Computed values

[transition-state theory on r2SCAN+rVV10 (no better than guessing on published processes)] clean W(110) vs. a-Si3N4 bearing 4.3 NH2/nm² and 4.3 NH/nm², initial uptake of trichloro(cyclopentadienyl)hafnium after the inhibitor aniline (100 Pa; a full layer wherever it stays), partial pressure of the precursor: 10 Pa (remark: this method missed its lab check on sticking probabilities; first steps on ideal surfaces, not a film's selectivity; one patch of a glass that a learned potential made; the slab has a lower form; this approach missed its lab check on selectivity; uptake on W(110) may be too high): log10 of the uptake rate on W(110) over that on Si3N4 (150 °C) = 0.8, log10 of the uptake rate on W(110) over that on Si3N4 (250 °C) = 1.6, log10 of the uptake rate on W(110) over that on Si3N4 (350 °C) = 2.0